Ti2CoCu (space group Fm-3m), (110) surface, 8.4 Å film | HSE | calculated electronic band gap 0.0 eV
Sc2CF2 (space group P-3m1), sheet, 1 layer | rVV10 | calculated electronic band gap 1.0 eV
Ti2NbCN2 (space group I4mm), (110) surface, 6.4 Å film | HSE | calculated electronic band gap 0.0 eV
Bi4Y5Se (100) surface (space group I4/m), slab thickness = 9.7 Å | HSE | calculated electronic band gap 0.0 eV
Cu2SnP2 (space group P-3m1), (10-11) surface, 11.8 Å film | HSE | calculated electronic band gap 0.0 eV
BiSnAuPd (space group P3m1) | HSE | calculated electronic band gap 0.0 eV
PdFeNb2 (space group P4/mmm) | r²SCAN | calculated electronic band gap 0.0 eV
Cu5Zn2Al (space group I4/mmm), (100) surface, 7.4 Å film | HSE | calculated electronic band gap 0.0 eV
SbSe2 (space group C2/m), free-standing 2D crystal, 1 monolayer | rVV10 | calculated electronic band gap 1.0 eV
Pb2K2AsSb (11-20) surface (space group P3m1), slab thickness = 8.8 Å | HISS | calculated electronic band gap 0.7 eV
ZrGeO4 (110) surface (space group I4_1/amd), slab thickness = 11.9 Å | AM05 | calculated electronic band gap 3.7 eV
Zn2Ni3W (110) surface (space group P4/mmm), slab thickness = 3.8 Å | HSE | calculated electronic band gap 0.0 eV